First-principles data

Task: estimate the r2SCAN+U result for Cs2Mn2O5 (I213).
Answer: magnetic moment 0.67 μ_B/atom